First-principles data

Ag₃LaSe₃ (space group R3̄) by r2SCAN+rVV10 → rms displacement along one axis at 0 K (Ag) 0.051 Å, rms displacement along one axis at 0 K (La) 0.038 Å, rms displacement along one axis at 0 K (Se) 0.045 Å
6H-WCr₂Ba₃O₉ (space group P6₃/mmc) by r2SCAN+U → rms displacement along one axis at 0 K (Ba) 0.035 Å, rms displacement along one axis at 0 K (Cr) 0.036 Å, rms displacement along one axis at 0 K (W) 0.025 Å, rms displacement along one axis at 0 K (O) 0.055 Å
ZrNa₂Ge₂O₇ (space group P1̄) by r2SCAN meta-GGA → rms displacement along one axis at 0 K (Na) 0.071 Å, rms displacement along one axis at 0 K (Zr) 0.034 Å, rms displacement along one axis at 0 K (Ge) 0.036 Å, rms displacement along one axis at 0 K (O) 0.061 Å
strontium diazenide (space group I4/mmm) by r2SCAN meta-GGA → rms displacement along one axis at 0 K (Sr) 0.041 Å, rms displacement along one axis at 0 K (N) 0.065 Å
In₃Sc₂YSe₆ (space group C2/m) by r2SCAN+rVV10 → rms displacement along one axis at 0 K (Y) 0.041 Å, rms displacement along one axis at 0 K (Sc) 0.049 Å, rms displacement along one axis at 0 K (In) 0.058 Å, rms displacement along one axis at 0 K (Se) 0.045 Å
ZrNb2C2 (space group Immm) by r2SCAN meta-GGA → rms displacement along one axis at 0 K (Zr) 0.034 Å, rms displacement along one axis at 0 K (Nb) 0.030 Å, rms displacement along one axis at 0 K (C) 0.051 Å
Gd2Ru2O7 (space group Fd-3m) by r2SCAN meta-GGA → rms displacement along one axis at 0 K (Gd) 0.033 Å, rms displacement along one axis at 0 K (Ru) 0.029 Å, rms displacement along one axis at 0 K (O) 0.054 Å
SrGeOS (space group Pbcm) by r2SCAN meta-GGA → rms displacement along one axis at 0 K (Sr) 0.043 Å, rms displacement along one axis at 0 K (Ge) 0.043 Å, rms displacement along one axis at 0 K (O) 0.061 Å, rms displacement along one axis at 0 K (S) 0.055 Å
PtCa₂O₄ (space group Pbam) by r2SCAN meta-GGA → rms displacement along one axis at 0 K (Ca) 0.045 Å, rms displacement along one axis at 0 K (Pt) 0.025 Å, rms displacement along one axis at 0 K (O) 0.053 Å
Co₂O₅P (space group C2/c) by r2SCAN+U → rms displacement along one axis at 0 K (Co) 0.040 Å, rms displacement along one axis at 0 K (P) 0.037 Å, rms displacement along one axis at 0 K (O) 0.056 Å
Ti₃PbO₇ (space group P2₁/m) by r2SCAN meta-GGA → rms displacement along one axis at 0 K (Pb) 0.036 Å, rms displacement along one axis at 0 K (Ti) 0.040 Å, rms displacement along one axis at 0 K (O) 0.057 Å
BaIn2Te4 (space group Cccm) by r2SCAN+rVV10 → rms displacement along one axis at 0 K (Ba) 0.045 Å, rms displacement along one axis at 0 K (In) 0.044 Å, rms displacement along one axis at 0 K (Te) 0.044 Å